At the DFT-r2SCAN level, Mn₂GeS₄ (space group Fd3̄m) shows a mean density of states in a window of roughly ±0.4 eV centred on EF of 0.284 states/eV per atom, a spin polarisation in the vicinity of the Fermi level of 70.32 % and a maximum site-projected spin moment of 4.389 μ_B. In experiments on Mn2GeS4 (orthorhombic, Pnma), the ordered moment is 4.7 μB (for Mn, 4.2 K). At the DFT-PBEsol level, Lu on the vanadium site (5-fold site) in V₂O₅ (space group P1̄) (1 of 8 replaced) (remark: doubtful: it includes the strain energy of another functional's geometry) shows a substitution energy of 1.65 eV. At the PET-OMat-S+D3(BJ) (machine-learned potential) level, TlCl3 (space group C2/m) shows a bulk modulus B of 13 GPa. According to GAM, the MnCoPtAl (110) surface (space group F4̄3m) (film thickness 4.2 Å) (remark: doubtful: it includes the strain energy of another functional's geometry) has an E_surf of 1.96 J m-2. At the PET-OMAD-S (machine-learned potential) level, Ge on the Pt site in Pt₂CuAl (space group P4/mmm) (1 of 16 replaced) shows a substitution energy of 1.57 eV. According to DFT-r2SCAN, Zr5TiBSb2 (space group Amm2) has a mean interatomic distance between zirconium and its 2 nearest neighbouring atoms of 2.771 Å. According to DFT (LDA), O on the N site in MgSc₂InN (space group P4/mmm) (1 of 8 replaced) has a mean density of states in a window of roughly ±0.4 eV centred on EF of 0.272 states/eV per atom. At the WC level, Pd₉Ag₂Sn (space group P4/mmm) shows a mean density of states in a window of roughly ±0.4 eV centred on EF of 0.874 states/eV per atom. At the OFR2 level, W substituting for Ta in TaFeRhZn (space group F-43m) (1 in 8) (remark: doubtful: it includes the strain energy of another functional's geometry) shows a substitution energy of 1.35 eV. At the vdW-DF-C09 level, a neutral S-site vacancy in Zr₂CS MAX phase (32-site supercell, all Δμ = 0 relative to the elemental phases) (remark: doubtful: it includes the strain energy of another functional's geometry) shows an energy of formation of 5.05 eV. According to DFT-HSE06, the Ru₂CoNiAl₄ (100) surface (space group I4/mmm) (film thickness 6.2 Å) (remark: doubtful: it includes the strain energy of another functional's geometry) has an E_surf of 2.30 J m-2. At the DFT-r2SCAN level, Ba2SrZn2Ga2 (space group R-3m) shows a mean density of states in a window of roughly ±0.2 eV centred on EF of 0.751 states/eV per atom. At the PET-OMat-S (machine-learned potential) level, B on the C site (site 4 of 8) in Ta₄MoSi₃C₈ (space group P3m1) (1 of 24 replaced) shows a substitution energy of 0.30 eV. According to DFT-PBEsol, ZnGa₂SeTe₃ (space group P1) has an average electron effective mass of 0.18 m0. At the vdW-DF-cx level, RhCu4Zn5 (space group P4/mmm) (remark: doubtful: it includes the strain energy of another functional's geometry) shows an enthalpy of formation of -0.17 eV per atom. According to TM, Zr on the Hf site (8-fold site) in Hf₅Ir₃ (space group P6₃/mcm) (1 of 20 replaced) has a mean density of states in a window of roughly ±0.4 eV centred on EF of 0.868 states/eV per atom. According to HSE06+D3(BJ), Na on the Ti site in ZrTiTe₄ (space group P2/m) (1 of 4 replaced) has a mean density of states in a window of roughly ±0.4 eV centred on EF of 0.275 states/eV per atom. At the DFT-r2SCAN level, a neutral Cu-on-Pd antisite (site 2 of 4) in Pd9CuIn2 (space group P4/mmm) (24-atom cell) shows an average outward breathing displacement of the defect's nearest neighbours of -0.020 Å and a largest displacement magnitude among host-lattice atoms of 0.091 Å. At the DFT-r2SCAN level, Na₄C₄P₃N (space group Fmm2) (remark: doubtful: the cell and its end members may not have kept one structure) shows a ΔH_mix relative to NaCN (Pmmn) and NaCP (Pmmn) of 48.32 meV/atom. According to DFT (LDA), the KMg₂Cd₂As₃ (112̄0) surface (space group R3̄m) (film thickness 8.8 Å) has an ionisation energy of 4.55 eV. According to MACE-MPA-0 (machine-learned potential), Hg₄SeS₃ (space group Cm) has an enthalpy of formation of -0.15 eV per atom. According to DFT-PBEsol, the CdSbO₂Cl (010) surface (space group P2₁/m) (film thickness 6.0 Å) has an E_surf of 0.52 J m-2. According to DFT-r2SCAN, the Nb₄W₅Mo (110) surface (space group P4/mmm) (film thickness 9.0 Å) has a work function φ of 4.64 eV. At the WC level, the B₃P₂As (112̄0) surface (space group P3m1) (film thickness 4.9 Å) shows a calculated band gap of 0.00 eV. At the rVV10 level, Ca₂In₂S₅ (space group P3̄m1) shows an enthalpy of formation of -1.41 eV per atom. According to DFT-HSE06, Fe3Al4 (space group C2/m) has a mean density of states in a window of roughly ±0.4 eV centred on EF of 0.214 states/eV per atom, a spin polarisation in the vicinity of the Fermi level of -17.40 % and a maximum site-projected spin moment of 2.714 μ_B. At the PET-OMat-S (machine-learned potential) level, the (001) surface of Y3Cu4Si2 (space group C2/m) (7.7 Å film) shows an E_surf of 1.12 J m-2. At the DFT-r2SCAN level, a neutral Bi-site vacancy in BiSO (space group I4/mmm) (30-site supercell, all Δμ = 0 relative to the elemental phases) shows an energy of formation of 3.31 eV. At the DFT-r2SCAN level, the (100) surface of ZrNi2In5 (space group I4/mmm) (10.8 Å film) shows a mean density of states in a window of roughly ±0.2 eV centred on EF of 0.516 states/eV per atom. At the DFT-r2SCAN level, Mn on the Co site (next to 2 Co and 10 Cu) in Co₂PtCu₅ (space group Cmmm) (1 of 8 replaced) shows a mean density of states in a window of roughly ±0.4 eV centred on EF of 0.499 states/eV per atom, a spin polarisation in the vicinity of the Fermi level of -44.06 %, a M_tot per cell of 18.45 μ_B and a maximum site-projected spin moment of 4.004 μ_B. At the DFT-r2SCAN level, Fe₆CoPtNi₄ (space group Cm) shows a cell length a of 10.82 Å, a b-axis length of 3.647 Å and a lattice parameter c of 7.968 Å. At the TASK level, the (100) surface of B3N2P (space group I-4m2) (4.2 Å film) shows a calculated band gap of 0.00 eV.